[DFT-r2SCAN] MoMnIr₂ (space group P4/mmm), 193Ir Mössbauer spectrum: quadrupole splitting ΔE_Q of Ir = 1.26 mm/s, EFG tensor eigenvalue V_zz for Ir = 7.35 ×10²¹ V/m², η_Q(Ir) = 0.84
[DFT-r2SCAN] CaAu₂Ge₂ (space group I4/mmm), 197Au Mössbauer spectrum: quadrupole splitting ΔE_Q of Au = -0.39 mm/s, EFG tensor eigenvalue V_zz for Au = -3.64 ×10²¹ V/m², η_Q(Au) = 0.00
[DFT-r2SCAN] CaNiIr2Ga4 (space group R-3m), 193Ir Mössbauer spectrum: quadrupole splitting ΔE_Q of Ir = 0.11 mm/s
[r2SCAN+rVV10] FrRb₂Au₃Sb₂ (space group R3̄m), 197Au Mössbauer spectrum: quadrupole splitting ΔE_Q of Au = -4.75 mm/s, EFG tensor eigenvalue V_zz for Au = -44.7 ×10²¹ V/m², η_Q(Au) = 0.12
[DFT-r2SCAN] Ca₂IrGa₆ (space group C2/m), 193Ir Mössbauer spectrum: quadrupole splitting ΔE_Q of Ir = 0.54 mm/s, EFG tensor eigenvalue V_zz for Ir = 3.04 ×10²¹ V/m², η_Q(Ir) = 0.96
[DFT-r2SCAN] Sc3AuC2 (space group P63/mmc), 197Au Mössbauer spectrum: quadrupole splitting ΔE_Q of Au = 1.85 mm/s, EFG tensor eigenvalue V_zz for Au = 17.5 ×10²¹ V/m², η_Q(Au) = 0.00
[DFT-r2SCAN] YRhIr₂B₂ (space group Cmmm), 193Ir Mössbauer spectrum: quadrupole splitting ΔE_Q of Ir = 3.04 mm/s, EFG tensor eigenvalue V_zz for Ir = 18.4 ×10²¹ V/m², η_Q(Ir) = 0.66
[DFT-r2SCAN] YbIrGe3 (space group I4mm), 193Ir Mössbauer spectrum: quadrupole splitting ΔE_Q of Ir = -0.76 mm/s, EFG tensor eigenvalue V_zz for Ir = -4.91 ×10²¹ V/m², η_Q(Ir) = 0.00
[DFT-r2SCAN] SrMgAu2Zn (space group I-4m2), 197Au Mössbauer spectrum: quadrupole splitting ΔE_Q of Au = -1.86 mm/s, EFG tensor eigenvalue V_zz for Au = -16.5 ×10²¹ V/m², η_Q(Au) = 0.63
[DFT-r2SCAN] Sc₄IrCu₂Ga (space group R3̄m), 193Ir Mössbauer spectrum: quadrupole splitting ΔE_Q of Ir = -0.14 mm/s
[DFT-r2SCAN] Cu₃Au₂Al₂ (space group C2/m), 197Au Mössbauer spectrum: quadrupole splitting ΔE_Q of Au = 1.32 mm/s, EFG tensor eigenvalue V_zz for Au = 11.4 ×10²¹ V/m², η_Q(Au) = 0.73
[DFT-r2SCAN] YbAu₄ (space group I4/m), 197Au Mössbauer spectrum: quadrupole splitting ΔE_Q of Au = -0.82 mm/s, EFG tensor eigenvalue V_zz for Au = -7.49 ×10²¹ V/m², η_Q(Au) = 0.47
[r2SCAN+rVV10] Tl₅AuBr₈ (space group I4̄), 197Au Mössbauer spectrum: quadrupole splitting ΔE_Q of Au = 0.18 mm/s, EFG tensor eigenvalue V_zz for Au = 1.70 ×10²¹ V/m², η_Q(Au) = 0.00
[DFT-r2SCAN] UIrSi₃ (space group I4mm), 193Ir Mössbauer spectrum: quadrupole splitting ΔE_Q of Ir = -1.19 mm/s, EFG tensor eigenvalue V_zz for Ir = -7.68 ×10²¹ V/m², η_Q(Ir) = 0.09
[DFT-r2SCAN] Sm₃Ir (space group Pnma), 193Ir Mössbauer spectrum: quadrupole splitting ΔE_Q of Ir = 3.47 mm/s, EFG tensor eigenvalue V_zz for Ir = 21.1 ×10²¹ V/m², η_Q(Ir) = 0.64
[r2SCAN+rVV10] KMgAuTe₂ (space group Cmme), 197Au Mössbauer spectrum: quadrupole splitting ΔE_Q of Au = -4.87 mm/s, EFG tensor eigenvalue V_zz for Au = -44.6 ×10²¹ V/m², η_Q(Au) = 0.43